Computed values

Within DFT (PBEsol), a trigonal Cd₅ZnSe₆(101̄0) slab (space group #157) (6.4 Å film) is found to have a surface energy of 0.34 J m-2. Within r2SCAN meta-GGA, a neutral Ba_{Ca} center in orthorhombic Ba₃CaMg (space group #63) (30-atom cell) is found to have a near-Fermi-level density of states (DOS, window half-width ≈ 0.4 eV) of 1.360 states/eV per atom. A (001)-oriented film of La₃Ga₂Ge₄ (about 8 Å thick (on the ordered crystal's own axes), with Zn for the outermost Ga) was studied in GAM, where its workfunction equals 3.59 eV. Within HSEsol, tetragonal Ti₃Au₄ (space group #139) is found to have a theoretical energy band gap of 0.00 eV. A neutral V_{Ta} center in rhombohedral TaS₂H (space group #160) (28-atom cell, from the pure elements) was studied in DFT-LDA (remark: doubtful: it includes the strain energy of another functional's geometry), where its defect formation energy equals 9.44 eV. Within PBEsol+DMFT, a S_{P} center in hexagonal CrP (space group #187) (25% S) is found to have a largest paramagnetic-state d-shell local moment at long times of 0.207 μ_B and a largest instantaneous d-electron local moment of 1.927 μ_B. The (110) surface of Cu2CdSiS2Se2 (space group Fmm2) (5.5 Å film) was studied in DFT (PBEsol), where its E_vac − E_CBM equals 4.82 eV. Within r2SCAN meta-GGA, an orthorhombic ScNbB₃(001) slab (space group #63) (9.3 Å film) is found to have a theoretical energy band gap of 0.00 eV.